Computed values

At the rev-vdW-DF2 level, AlF3 adsorbed on Ru(0001) (remark: this method missed its lab check on binding energies) shows a harmonic free energy of adsorption at 10 Pa (200 °C) of -0.32 eV, a harmonic free energy of adsorption at 10 Pa (300 °C) of -0.07 eV and a harmonic free energy of adsorption at 10 Pa (400 °C) of 0.17 eV.

According to DFT (PBEsol), the band of the O-H stretch of weakly hydrogen-bonded OH bonded to Ge (2 modes per cell) at the reacting site after the step O-H* + SiMe3(NMe2) → O-SiMe3* + HNMe2 on Ge(100)-(2×1), with one OH and one H on each dimer, and every OH on the same side of the row (1.3 nm² cell) (remark: not checked against measurements; the product may have lower forms; rough, from few k-points) has an infrared intensity (per cell, summed over both in-plane directions) of 1600 km/mol.

At the r2SCAN ΔSCF on HSE06 geometries level, a Si atom (bonded to 1 H at 1.47 Å and 3 N at 1.71 to 1.76 Å; 2.0 Å into the amorphous Si3N4 from the interface) in a stack of Si3N4 with an overlayer of SiO2 (remark: atoms' shifts narrowly missed their lab check; one small model of the interface; the frozen core made Si's shifts 12% too large in test molecules) shows a core-level Si 2p binding-energy shift (relative to the mean line inside the amorphous Si3N4) of -0.14 eV.

According to r2SCAN+rVV10, the reaction SiH4(g) + H* → SiH3* + H2(g) (exchange with a surface group; the molecule's Si atom gives one of its own H atoms to the leaving group, and takes the surface's) at a surface Si atom that is rebonded to a step on H-covered Si(001)-2×1 with rebonded SB steps (4.73 nm² cell) has a zero-point correction to the activation barrier (from the adsorbed state) of -0.11 eV, a zero-point correction to the transition-state energy (relative to the separated reactants) of -0.08 eV, a zero-point correction to the adsorption energy before reaction of 0.03 eV and a zero-point correction to the reaction energy (from the separated reactants to the separated products) of -0.10 eV.

At the scalar-relativistic CCSD(T) level, the cadmium–barium neutral-atom pair in isolation (lowest-energy state found, zero impact parameter, as a function of c.m. collision energy) (remark: not checked against measurements; less sure, as one determinant describes the pair poorly) shows a distance of closest approach (at 3000 eV) of 0.531 Å.

At the ωB97M-V//ωB97X-D3(BJ) level, the gas-phase dissociative ionization e⁻ + GeMe3(NC4H8) → GeMe3⁺ + NC4H8 + 2 e⁻ (ligand: pyrrolidino) (remark: not checked against measurements) shows a thermochemical threshold energy at 0 K of 9.45 eV.

At the CCSD(T)//ωB97X-D3(BJ) level, the gas-phase dissociation SnH3Cl → SnH3 + Cl (remark: not checked against measurements) shows a bond dissociation energy at 0 K of 3.94 eV.

At the B2GP-PLYP-D3(BJ)//ωB97X-D3(BJ) level, the VI2 + I⁺ + 2e⁻ channel in the electron ionization of gas-phase VI3 (remark: not checked against measurements; includes a large, rough spin-orbit shift; an electronic state is unsure) shows a thermochemical threshold energy at 0 K of 12.39 eV.

At the PBE0-D3(BJ)//ωB97X-D3(BJ) level, the gas-phase DEA pathway from Hf(NCO)3 to the fragment anion NCO⁻ and its neutral counterpart Hf(NCO)2 (remark: not checked against measurements) shows a thermochemical threshold energy at 0 K of 1.98 eV.

According to DFT (r2SCAN), the P21/c monoclinic phase of ZrO2 with Ti dopants occupying 6.25% of cation sites (coherent with the (001) plane of the polar phase at +2% biaxial strain, in its own most stable orientation, one SQS supercell (Zr30Ti2O64)) (remark: not checked against measurements) has an energy relative to the polar Pca21 film of -77.0 meV per formula unit.

According to hybrid DFT (HSE06), interstitial F in HfZrO4 (Cmmm) (with the pure elements as reservoirs) (remark: a lower state may be missing; not checked against measurements) has a formation energy with Fermi level in mid gap of -0.90 eV, a most stable charge with Fermi level in mid gap of -1 e and a formation energy with Fermi level at valence band top (charge -1) of 1.76 eV.

According to RPBE//r2SCAN+rVV10, the ligand transfer F* + AlCl(CH3)2 → Cl* + AlF(CH3)2, which hands Cl to a top Hf atom (originally bonded to 5 F and 3 O; already with 1 Cl in place of as many F) on fluorine-terminated m-HfO2(-111) with a F surface density of 18.3 nm⁻² (in-plane supercell area: 1.31 nm2) (remark: r2SCAN+rVV10 missed its lab check on barriers; a lower path may exist; the ligand ends on another atom; the starting surface has a lower form; the surface is metastable, as it has a lower form) has an overall barrier (largest rise from any state to a later one, desorption included) of 1.05 eV.